{"formula": "Ca8NiAu2", "sg": "C2/m, monoclinic", "xc": "r²SCAN", "volume-normalized absorption cross section of a small nanosphere in water (400–700 nm) [μm²/μm³]": 54, "volume-normalized absorption cross section of a small nanosphere in water (700–1350 nm) [μm²/μm³]": 6.4}
{"formula": "C6H14ClGdN10O7", "sg": "P-1, triclinic", "xc": "r2SCAN+rVV10", "magnetic moment on the gadolinium atom [Bohr magnetons]": 6.89}
{"formula": "KTaMoO6", "sg": "P3, trigonal", "xc": "r²SCAN", "E_hull [meV atom⁻¹]": 70, "cohesive energy [eV per atom]": 6.01, "density ρ [g/cm3]": 4.88, "formation energy per atom including spin-orbit coupling [eV per atom]": -2.512}
{"formula": "Th2Co", "sg": "C2/m, monoclinic", "xc": "r²SCAN", "bare plasma frequency ω_pl [eV]": 4.42, "RMS Fermi velocity [×10⁵ m/s]": 4.45, "product of electrical resistivity ρ and carrier mean free path λ [×10⁻¹⁶ Ω m²]": 12.2, "smallest intraband plasma frequency [eV]": 3.20, "maximum plasma frequency [eV]": 5.15, "best-axis ρλ [×10⁻¹⁶ Ω m²]": 8.81}
{"formula": "SrPtAu2In", "sg": "Imm2, orthorhombic", "xc": "r²SCAN", "real relative permittivity (n² − k²) at 633 nm": -6.6, "Im(ε) at 633 nm": 12}
{"formula": "Bi2SbS4Cl", "sg": "C2/m, monoclinic", "xc": "r2SCAN+rVV10 shifted to the HSE06 gap", "calculated optical absorption onset relative to E_g [eV]": 0.65, "direct absorption onset at α = 10 μm⁻¹ [eV]": 1.52, "linear absorption coefficient (direct transitions, 589 nm) [per μm]": 23, "limiting efficiency of a 0.5-micrometre-thick solar cell based on the direct absorption spectrum [%]": 9.3}
{"formula": "NaPbNpCl6", "sg": "P-31c, trigonal", "xc": "r2SCAN+rVV10", "shortest Np–Cl bond length [Å]": 2.75, "shortest Na–Cl bond length [Å]": 2.83, "shortest Pb–Cl bond length [Å]": 2.89}
{"formula": "Th2SbON", "sg": "I-4m2, tetragonal", "xc": "r²SCAN", "CBM effective mass [mₑ]": 0.66}
{"formula": "RbMnSbCl6", "sg": "P312", "xc": "r2SCAN+U+rVV10 shifted to the HSE06 gap", "index of refraction at 589 nm for light polarized perpendicular to the c-axis": 1.93, "real part of the refractive index for E ∥ c at 589 nm": 1.88}
{"formula": "ZrTiSe3", "sg": "C2/m, monoclinic", "xc": "HSE", "calculated electronic band gap [eV]": 0.00}
{"formula": "C24H38Br2NiO2P2", "sg": "P-1", "xc": "r2SCAN+rVV10", "number of electrons in occupied 3p states per P atom": 2.4, "band center ε_3p − E_VBM of occupied P states [eV]": -4.77, "number of electrons in occupied 2p states per O atom": 4.3, "band center ε_2p − E_VBM of occupied O states [eV]": -5.17, "number of electrons in occupied 4p states per Br atom": 5.5, "band center ε_4p − E_VBM of occupied Br states [eV]": -2.17}
{"formula": "Rb5CuAs2", "sg": "P63/mmc, hexagonal", "xc": "r2SCAN+SOC", "magnitude of the valence-band spin splitting [meV]": 0.00, "linear-in-k valence-band spin-splitting parameter [eV Å]": 0.00, "conduction band spin-splitting energy [meV]": 0.00, "CB spin-splitting coefficient α [eV Å]": 0.00}